1. Al6P5As (P3m1), 1 GPa: r2SCAN relative volume change -1.099 %
2. titanium gallium nitride Ti2GaN (R-3m), 5 GPa: r2SCAN relative volume change -2.779 %
3. SnGe3O6 (R3), at 1.5 GPa: r2SCAN+rVV10 relative volume change -4.106 %
4. La2Pd2GeAs (P-6m2), 1 GPa: r2SCAN relative volume change -1.060 %
5. intermetallic La4Ag3Zn (P4/mmm), 8 GPa: r2SCAN relative volume change -11.14 %
6. scandium indium tungsten oxide ScInW2O8 (P-3m1), 8 GPa: r2SCAN relative volume change -13.19 %
7. ordered Sc0.5Al0.5N (P-4m2), 8 GPa: r2SCAN relative volume change -4.157 %
8. Sb2Se2Te (R-3m), 3 GPa: r2SCAN+D3(BJ) relative volume change -6.504 %